Simulation summary

VASP (PBEsol with hybrid band edges) run on GaSb:Be ([Be] = 10^18.87 cm⁻³, growth temperature 400 °C, anion share 0.8) finished: log10 of the p-type carrier density in 1/cm³ = 18.87, log10 of the compensating charge density in e/cm³ = 13.21, log10 of the solubility limit in cm⁻³ = 19.50, solute supersaturation Δμ = -0.189 eV
r2SCAN run on Na3Dy5Cl18 [Pm, #6] finished: ρ = 4.20 g/cm^3, formation energy ΔEcp relative to the most competing phases = 52 meV per atom
r²SCAN+rVV10 run on K2PtF4 [C2/m, #12] finished: net spin moment = 0.00 Bohr magnetons per atom
VASP (PBEsol with hybrid band edges) run on Cu2O, doped with 10^17.5 cm⁻³ Mg, grown at 1100 °C with anion share 0.8 finished: log10 of the compensating charge density in e/cm³ = 19.76
VASP (PBEsol with hybrid band edges) run on GaN:Mg ([Mg] = 10^16 cm⁻³, growth temperature 1050 °C, anion share 1) finished: acceptor ionization energy EA = 0.529 eV
r2SCAN run on CoCuGa [P2/m, #10] finished: net spin moment = 0.00 Bohr magnetons per atom
the learned potential PET-MAD (on structures that it relaxed and DFT didn't) run on pyrochlore Lu2Ge2O7 [Fd-3m], ion: Cu, by: interstitial finished: ML-potential diffusion barrier for interstitial Cu = 2.24 eV, MLIP copper interstitial migration energy for three-dimensional diffusion = 2.24 eV
r²SCAN+rVV10 run on aluminum antimonate [Cmmm, #65], (010)-oriented surface finished: semi-local DFT ionization potential (IP) = 8.18 eV, electron affinity at the semilocal level = 5.83 eV
r2SCAN run on YAl2Ge2 [P-3m1, #164] finished: ρ = 4.63 g/cm^3, formation energy ΔEcp relative to the most competing phases = -22 meV per atom, E_coh = 4.30 eV per atom, N(EF) = 0.29 per eV per atom
PBE run on triuranium silicide [Pm-3m, #221] finished: net spin moment = 0.00 Bohr magnetons per atom
r2SCAN run on Ir2BeAl [Fm-3m, #225] finished: atomic volume = 12.2 A^3/atom
VASP (PBEsol, Makov-Payne) run on ZrO2 with a three-coordinate fluorine atom neighboring germanium and yttrium at chemical potential Δμ(O) = −3.7 eV (remark: Fermi level 2 eV below the conduction edge) finished: formation energy E_f = 1.38 eV